DFT results

Calculations on the (001) surface of Gd2HfB4 in C2/m with r²SCAN (remark: on (001), next to Gd) yield an E<sub>a</sub>(N<sub>2</sub>(g) dissociative adsorption, r2SCAN) of 0.01 eV, a r2SCAN activation energy for dissociation of adsorbed N<sub>2</sub> of 1.59 eV, a r2SCAN transition-state energy for N<sub>2</sub> dissociation of 0.007 eV and a r2SCAN dissociative adsorption energy of N<sub>2</sub> (adjacent fragments) of -2.71 eV. Calculations on the (010) surface of ThMn3Al2 in Cmmm with r²SCAN (remark: on the ThMn side of (010), nearest to Mn) yield an E<sub>a</sub>(N<sub>2</sub>(g) dissociative adsorption, r2SCAN) of 0.02 eV.